DFT results

According to r2SCAN, Ba4GeKSe4 (P-42m, #111) has a formation energy from the elements of -1.92 eV/atom.

According to r2SCAN, Cu2MgGeO4 (Pc) has a rigidity modulus of 29 GPa and a Young's modulus of 79 GPa.

According to r²SCAN+rVV10, Rb6SbTe5O11F7 (P-1) has a stabilisation energy of the self-trapped hole relative to the delocalised hole of 1.38 eV and a depth of the hole polaron level of 3.34 eV.

At the r2SCAN level, MgNSc2 (P63/mmc, #194) shows a calculated density of 2.99 g/cm^3, a ΔE vs. competing phases of 48 meV/atom, an energy of cohesion of 4.71 eV/atom and a N(E_F) of 0.51 per eV per atom.

According to r2SCAN, TlCuZn7Be7S16 (Cm) has a bulk modulus of 82 GPa.

According to r2SCAN, the (010) surface of Ru3As2P (Pnma) has a r2SCAN molecular adsorption energy of H2O of -0.46 eV.

At the r2SCAN level, cubic Laves phase Cr2Ta shows a calculated density of 11.55 g/cm^3, a ΔE vs. competing phases of 58 meV/atom, an energy of cohesion of 4.89 eV/atom and a N(E_F) of 0.81 per eV per atom. When Cr2Ta (phase not stated) is measured, the density is 11.23 g/cm³ (X-ray density).

According to r²SCAN+rVV10, an ordered K0.5Na0.5NbTe2(0001) slab (P-3m1, #164) (remark: may be polar) has a surface energy per unit area of 0.89 J/m^2.